Computed values

LAK predicts that GeSnSi2O8 (P3) (remark: doubtful: it includes the strain energy of another functional's geometry) has an excess enthalpy over a mechanical mixture of P3 GeSi3O8 and P3 GeSn3O8 of 5.321 meV/atom.